Computed values

When Cs2KNiF6 (Fm-3m) is calculated with GGA-PBEsol, the DOS within ~0.2 eV of EF is 0.534 states/eV per atom, the spin polarization near EF is 100 % and the largest atomic spin magnetic moment is 0.768 μB.
We ran rVV10 on triclinic C₂₂H₁₂N₂O₂S (P1̄, no. 2) (under 1.5 GPa) and found that its longest H–X distance (X = first-shell neighbor) is 1.090 Å and its relative volume variation is -7.735 %.
We ran LDA on half-Heusler NiErSb (F4̄3m, no. 216) and found that its magnetization M is 0.93 μB/atom.
We ran HSEsol on monoclinic C₄H₉N₇ (P2₁/m, no. 11) and found that its calculated VBM–CBM gap is 6.45 eV.
When trigonal Zn₂BaP₂ (P3̄m1, no. 164) is calculated with vdW-DF-C09, the calculated Eg^dir is 0.858 eV.
When LaP (Pm-3m) is calculated with RPA@r²SCAN, the heat of formation is -1.22 eV/atom. When LaP (NaCl type, Fm-3m) is measured, the formation enthalpy is -72.2 kcal/mol.
When rhombohedral COS (R3m, no. 160) (+2% equibiaxial strain in (101̄0), other strain components zero) is calculated with HSE06+D3, the calculated Eg^dir is 6.427 eV.
When C8H7BrO2 (P-1) (at 6 GPa) is calculated with HSE06+D3(BJ), the electron effective mass m* is 3.58 mₑ.